Simulation summary

## TiVSe$_{3}$ (No. 148)
DFT-r2SCAN results
m$_{e}$*: 2.40 m0

## KNpI$_{6}$ (No. 12)
r2SCAN+rVV10 results
energy above the hull (EAH): 119 meV atom⁻¹
E$_{coh}$: 2.85 eV atom⁻¹
D$_{calc}$: 4.73 g/cm³
heat of formation with spin-orbit effects included: -1.032 eV atom⁻¹

## Y$_{4}$GaSe$_{2}$S (No. 10)
DFT-r2SCAN results
Se 4p-band center vs. E$_{F}$ (occupied states): -4.73 eV
S 3p orbital occupancy per atom: 4.7
S 3p-band center vs. E$_{F}$ (occupied states): -5.17 eV

## Na2TiF6 (P321)
DFT-r2SCAN results
ΔE$_{f}$: -3.47 eV atom⁻¹

## Ba$_{3}$Rh$_{2}$Au$_{2}$ (No. 12)
DFT-r2SCAN results
modulus of rigidity: 17.5 GPa
Young modulus: 45.9 GPa
Poisson ratio: 0.31
D$_{calc}$: 8.00 g/cm³
bulk modulus under hydrostatic loading: 39.8 GPa
Ranganathan–Ostoja-Starzewski anisotropy index: 0.37

## HfTi$_{4}$Sn (No. 191)
DFT-r2SCAN results
real part of the dielectric function at 633 nm: 6.0
ε$_{2}$ at 633 nm: 26

## CsHS$_{3}$ (No. 4)
r2SCAN+rVV10 shifted to the HSE06 gap results
n (λ = 589 nm, E at 7° to c): 1.95
real part of the refractive index for E ∥ b at 589 nm: 2.04
refractive index at 589 nm nearly normal to the bc plane: 2.11

## CrNb$_{2}$Se$_{4}$ (No. 12)
DFT-r2SCAN results
ε$_{2}$ at 0.5 eV excluding the intraband (Drude) term: 22
ε$_{2}$ at 0.75 eV excluding the intraband (Drude) term: 17
ε$_{2}$ at 1 eV excluding the intraband (Drude) term: 11
ε$_{2}$ at 1.25 eV excluding the intraband (Drude) term: 12
ε$_{2}$ at 1.5 eV excluding the intraband (Drude) term: 13
ε$_{2}$ at 2 eV excluding the intraband (Drude) term: 12

## ZnAl$_{2}$Te$_{4}$ (No. 111)
r2SCAN+rVV10 results
volume: 30.2 Å^3/atom

## Hf3Ni (Cmcm)
DFT-r2SCAN results
reflectance at 450 nm: 54 %
reflectance at 550 nm: 52 %
reflectance at 633 nm: 56 %
reflectance at 650 nm: 58 %

## Na$_{2}$UPuS$_{4}$ (No. 10)
DFT-r2SCAN results
magnetic moment per atom: 1.00 μ_B/atom

## monoclinic Bi₂CuSbO₆ (P2₁/c)
DFT-r2SCAN results
elastic modulus c$_{46}$: -5.7 GPa